{"compound": "MoSSe", "space_group": "Imm2", "method": "PBE+D3(BJ)", "lattice constant a [Å]": 3.213, "lattice constant b [Å]": 24.91, "lattice constant c [Å]": 5.553, "density [g/cm³]": 6.188, "mean distance to the nearest neighbour [Å]": 2.439, "mean spacing of the layers [Å]": 6.227}
{"compound": "tetragonal LaC2", "space_group": "#139", "system": "nitrogen-for-carbon substitution (NC), sublattice concentration 1/16", "method": "r2SCAN", "lattice constant a [Å]": 3.939, "lattice constant c [Å]": 6.542, "mean distance from the doped site to its nearest neighbour [Å]": 1.274, "change in volume per atom [%]": -1.010}
{"compound": "Hf3ZrO8", "space_group": "#25", "system": "nitrogen-for-oxygen substitution (NO) (site 2 of 6), sublattice concentration 1/16", "method": "PBEsol", "lattice constant a [Å]": 3.572, "lattice constant b [Å]": 7.238, "lattice constant c [Å]": 5.132, "mean distance from the doped site to its 2 nearest neighbours [Å]": 2.078, "change in volume per atom [%]": 0.647}
{"compound": "InGa3Al2N6", "space_group": "P3m1", "method": "PBE", "lattice constant a [Å]": 3.243, "lattice constant c [Å]": 15.89}
{"compound": "Pb4SnSe5", "space_group": "#166", "method": "PBE", "lattice constant a [Å]": 4.374, "lattice constant c [Å]": 53.60, "density [g/cm³]": 7.529, "mean distance to the nearest neighbour [Å]": 3.086, "shortest distance between two atoms [Å]": 3.047}
{"compound": "AgCuAl2", "space_group": "#99", "method": "PBEsol", "lattice constant a [Å]": 2.801, "lattice constant c [Å]": 7.575, "density [g/cm³]": 6.297, "mean distance to the nearest neighbour [Å]": 2.663, "shortest distance between two atoms [Å]": 2.550}
{"compound": "GeSi2", "space_group": "#156", "method": "PBEsol", "lattice constant a [Å]": 3.903, "lattice constant c [Å]": 19.11}
{"compound": "GeSi2O6", "space_group": "C2", "system": "Bi substituting for Si, 1 in 8", "method": "r2SCAN", "lattice constant a [Å]": 9.090, "lattice constant b [Å]": 5.049, "lattice constant c [Å]": 5.435, "mean distance from the doped site to its 4 nearest neighbours [Å]": 2.101, "change in volume per atom [%]": 6.859}
{"compound": "Ge2Sn", "space_group": "P-3m1", "method": "PBE", "lattice constant a [Å]": 4.266, "lattice constant c [Å]": 10.68, "density [g/cm³]": 5.208, "mean distance to the nearest neighbour [Å]": 2.591, "shortest distance between two atoms other than H [Å]": 2.512}
{"compound": "LiCdGa2", "space_group": "#10", "method": "PBEsol", "lattice constant a [Å]": 4.907, "lattice constant b [Å]": 5.801, "lattice constant c [Å]": 7.519}
{"compound": "SnSi7", "space_group": "#215", "method": "r2SCAN", "lattice constant a [Å]": 5.578}
{"compound": "GaAl3O6", "space_group": "#8", "system": "fluorine-for-oxygen substitution (FO) (site 1 of 6), sublattice concentration 1/18", "method": "PBEsol", "lattice constant a [Å]": 12.04, "lattice constant b [Å]": 2.977, "lattice constant c [Å]": 5.751, "mean distance from the doped site to its 3 nearest neighbours [Å]": 2.105, "change in volume per atom [%]": 2.672}